compound; space group; case; functional; remark; result
TiAl; P4/mmm; Ar migration by the interstitial mechanism, at the highest saddle for diffusion in three dimensions, Ar next to 3 Ti and 3 Al, host Al displaced off the lattice sites; r²SCAN; run without spin, though r2SCAN would give the crystal moments; "lower Ar vibrational frequency ħω normal to the jump path in a rigid host lattice 18 meV; ħω of Ar (stiffer of two modes perpendicular to the path, fixed host) 41 meV"
cubic Mo3Si (trimolybdenum silicide); Pm-3n, no. 223; argon interstitial, most favorable position, Ar surrounded by 3 Mo and 2 Si atoms; r²SCAN; -; "smallest ħω of the three localized Ar modes in a rigid host lattice 27 meV; second-lowest of the three local vibrational mode energies of Ar (host atoms fixed) 49 meV; highest Ar vibrational frequency ħω in the rigid-lattice approximation 49 meV"